Computed values

monoclinic HfO2(001) hydroxylated to 7.6 bridged OH groups/nm², F atom (in C4HF6; bonded to C; F-C 1.30 Å; one of 2 alike) of reacted hexafluorobutadiene (turned into C4HF6 (with H from the slab, on Hf and O)), adsorbate coverage of 0.95 per nm² | r²SCAN on r²SCAN+rVV10 geometries (remark: other products may be lower) | ground-state Bader charge of F: -0.64 e | Bader charge of F with the core hole (hole charge included): 0.08 e | core-hole-induced increase in the adsorbate's Bader electron count (overestimates CT): 0.14
a-InGaO (In:Ga = 2:1), O atom (bonded to 2 In and 1 Ga at 1.87 to 2.08 Å), undefected host, quenched structure no. 4 | r²SCAN with semicore states (remark: such values missed their lab check; a learned potential made the glass) | ¹⁷O quadrupole coupling C_Q (eQV_zz/h): 5.04 MHz
hydrogen interstitial (H_i) in amorphous In-Y oxide with In:Y = 5:1, mean over 3 sites with 2 In around the hydroxyl's O | HSE06 (remark: a learned potential made the glass; not checked against measurements) | E_a,min (single proton hop to another O, q = +1): 0.80 eV
slab model of the tetragonal ZrO2 (001) surface (P42/nmc, free-standing, 6 cation layers), indexed in a 3.6 × 3.6 × 5.2 Å basis, double-sided HF adsorption, 2 per side per 26 Å² cell | HSE06 on r²SCAN+rVV10 geometries (remark: not checked against measurements; the bare film is only metastable; it may have no barrier to the lower form; only metastable) | binding energy per adsorbed HF relative to the pristine film (negative for favorable binding): -1.399 eV